Computed values

Q: What does r2SCAN give for Pt1 Ti1(001) surface (Pnma, #62) (10.9 Å film) (remark: doubtful: it includes the strain energy of another functional's geometry)?
A: The surface energy γ is 2.06 J/m2.

Task: estimate the HISS result for Be6 Mn8 O24 S1 Se1 Si6 (P23, #195) (remark: not the ground state).
Answer: B$_0$ 128 GPa

Q: What does r2SCAN+rVV10 give for the Va$_{\mathrm{Pb}}^{0}$ defect in Ca1 Pb4 S5 (I4/m, #87) (30-atom cell, from the pure elements)?
A: The energy of formation is 2.89 eV.

Q: What does PBEsol give for a neutral H interstitial in Na2LiIrCl6 (R3) (40-atom cell, from the pure elements)?
A: The energy of formation is 1.03 eV.

Task: estimate the r2SCAN result for the Cu$_{\mathrm{Ni}}^{0}$ defect in Cu2 La1 Ni1 (R3m, #160) (32-atom cell).
Answer: mean radial displacement of the defect's first coordination shell (positive outward) 0.023 angstrom and maximum change in position of a host atom 0.049 angstrom

Task: estimate the vdW-DF3-opt1 result for the (100) surface of La2Au2Al (P4/mbm) (11.8 Å film).
Answer: E$_{vac}$ − E$_F$ 2.92 eV

Task: estimate the r2SCAN+rVV10 result for Cs1 Se2 Te1 Tl1(010) surface (C2/m, #12) (5.4 Å film).
Answer: surface energy γ 0.22 J/m2

Q: What does r2SCAN+D3(BJ)-ATM give for the Ru$_{\mathrm{Al}}$ defect in rhombohedral perovskite lanthanum aluminium oxide (1 in 8)?
A: The M$_{tot}$ per cell is 1 Bohr magnetons.

Q: What does WC give for the Mg$_{\mathrm{Pt}}^{0}$ defect (site 5 of 5) in Mg3 Pt12 Sc1 (P4/mmm, #123) (32-atom cell, from the pure elements) (remark: doubtful: it includes the strain energy of another functional's geometry)?
A: The energy of formation is -1.04 eV.

Q: What does SevenNet-l3i5 (machine-learned potential) give for Al2 Ga2 In1 Ir1 Nd1 (P$\bar{4}$m2, #115)?
A: The excess enthalpy over a mechanical mixture of P4/mmm NdIrInGa$_4$ and P4/mmm NdIrInAl$_4$ is 1.360 meV atom⁻¹.

Task: estimate the HISS result for B2 Mn3(101) surface (P4/mbm, #127) (7.7 Å film) (remark: doubtful).
Answer: E$_{vac}$ − E$_F$ 4.10 eV

Task: estimate the PBEsol result for K2NiF4-type SRO214.
Answer: heat of formation -2.23 eV per atom